r2SCAN meta-GGA gives RhPtZnGa in Pmmm, orthorhombic a permittivity at 633 nm (ε1) of -2.3 and a permittivity at 633 nm (ε2) of 17.